First-principles data

corundum (Al2O3), vacancy-Ga pair (V_O–Ga_Al), global-minimum configuration found for each charge state
functional: hybrid DFT (HSE06)
remark: not checked against measurements
hydrostatic strain-induced shift in formation energy for charge state q = 0 at ΔV/V = -1.5%: 28 meV
hydrostatic strain-induced shift in formation energy for charge state q = 0 at ΔV/V = +1.5%: -37 meV
E_form(ε_biax = -2%) − E_form(ε_biax = 0), (001) plane, q = 0: 24 meV
E_form(ε_biax = +2%) − E_form(ε_biax = 0), (001) plane, q = 0: -76 meV
E_form(ε = -1%) − E_form(ε = 0), uniaxial σ ∥ [100], q = 0, lowest-energy orientation: -32 meV
E_form(ε = +1%) − E_form(ε = 0), uniaxial σ ∥ [100], q = 0, lowest-energy orientation: -56 meV